HSE06 gives a strontium-on-gallium substitution (Sr_Ga) in wurtzite gallium nitride (charge +1, spin 1, about Cs symmetry, nucleus: Ga with 4 N at 1.91 to 1.96 Å, 1.96 Å from the atom with the most spin, mean of 2 alike) (remark: the isotropic part lacks core polarization) a smallest-magnitude principal value of the ⁶⁹Ga hyperfine tensor of -43.3 MHz, a ⁶⁹Ga principal hyperfine coupling constant (second largest in magnitude) of -44.4 MHz and a ⁶⁹Ga principal hyperfine coupling constant (largest in magnitude) of -45.8 MHz.